First-principles data

When the reaction HCl(g) → Cl(surface) + 1/2 H2(g) on Cl-adsorbed ZrN(100) (θ = 2.4 Cl/nm², initially adsorbate-free surface) (surface unit cell of 0.84 nm²) is calculated with rev-vdW-DF2//r2SCAN+rVV10 (remark: not checked against measurements), the average ΔE of reaction over the coverage range from zero to the present coverage is -2.20 eV.